{"formula": "B substituting for one Si atom at a depth of 2.3 Å in Mo/Si-terminated tetragonal MoSi₂(110)", "xc": "r²SCAN+rVV10 on rescaled rev-vdW-DF2 geometries", "remark": "the same calculation in rev-vdW-DF2 missed its lab check on pure metals", "ΔE_sub (B from BH₃(g) − 3/2 H₂(g), Si to Si(s)) [eV]": 0.68, "solute segregation energy (zero at the corresponding site 4.5 Å deep, negative where this site is more stable) [eV]": -0.10}
{"formula": "the gas-phase reaction [Sc(SH)3]2 → 2 Sc(SH)3", "xc": "PBE0-D3(BJ)", "remark": "not checked against measurements", "reaction enthalpy for dissociation at 298 K [kJ/mol]": 236.9, "entropy change of the reaction at 298 K and 1 bar [J/(mol K)]": 218}
{"formula": "two-atom system of uncharged Kr and Xe in free space", "case": "ΔE = E_pair − ΣE_atom, lowest electronic state identified", "xc": "scalar-relativistic LDA", "remark": "the same calculation in r2SCAN missed its lab check on noble gases' repulsion below 80 eV", "pair potential V(r) at r = 0.3 Å [eV]": 11260.2, "pair potential V(r) at r = 0.35 Å [eV]": 7695.5, "pair potential V(r) at r = 0.4 Å [eV]": 5307.8, "pair potential V(r) at r = 0.45 Å [eV]": 3767.7, "pair potential V(r) at r = 0.5 Å [eV]": 2774.0, "pair potential V(r) at r = 0.6 Å [eV]": 1615.5}
{"formula": "hydroxylated m-ZrO₂(1̄11) slab carrying 4.5 bridging OH per nm²", "case": "reaction O-H* + Si(nPr)(OMe)3 → O-Si(nPr)(OMe)2* + MeOH (Si(nPr)(OMe)3 = trimethoxy(propyl)silane), at a gas pressure of 10 Pa, in a 1.33 nm² simulation cell", "xc": "transition-state theory on r²SCAN+rVV10", "remark": "this method missed its lab check on sticking probabilities; includes a rearrangement of the surface", "lg(r_net / s⁻¹) per site, competing pathways excluded, T = 150 °C": 4.3, "lg(r_net / s⁻¹) per site, competing pathways excluded, T = 250 °C": 4.3, "lg(r_net / s⁻¹) per site, competing pathways excluded, T = 350 °C": 4.2, "lg(r_net / s⁻¹) per site, competing pathways excluded, T = 450 °C": 4.1}
{"formula": "amorphous quaternary Al-Sn-Zn-O oxide, Al:Sn:Zn = 1:2:4 by atom count", "xc": "TASK", "remark": "a learned potential made the glass; not checked against measurements", "mean me* [m₀]": 0.332}
{"formula": "β-phase Si₃N₄(0001) with 6.0 OH and 6.0 NH per square nanometre and F₂ adsorbed on it", "case": "coverage 0.67 per nm², reacted: split into HF (with H from the surface, unbound) and F (on N), 1 F-F bond opened", "xc": "HSE06-D3//r²SCAN+rVV10", "remark": "not checked against measurements; the surface is metastable, as it has a lower form; other products may be lower", "reactive chemisorption energy, gas-phase reference (negative = exothermic) [eV]": -2.36}
{"formula": "decomposition of adsorbed SiHOC(CH₃)(CHC(CH₃)(O)) to adsorbed SiOC(CH₃)(CHC(CH₃)(O)) and adsorbed H on the Ru/Si-terminated (110) face of RuSi in the CsCl structure", "xc": "harmonic transition-state theory on optB88-vdW//rev-vdW-DF2", "remark": "the same calculation in rev-vdW-DF2 missed its lab check on barriers", "log10(kf/s⁻¹) at 200 °C": 4.7, "log10(kf/s⁻¹) at 300 °C": 6.4, "log10(kf/s⁻¹) at 400 °C": 7.6, "log10 of the site-normalized backward rate constant in s⁻¹ at unit coverages, 300 °C": 7.5}
{"formula": "Cu", "sg": "Fm-3m", "case": "randomly placed interstitial C atoms, 5.8 per 100 lattice sites", "xc": "r²SCAN on PBEsol geometries", "density of states at the Fermi level [states/(eV atom)]": 0.30}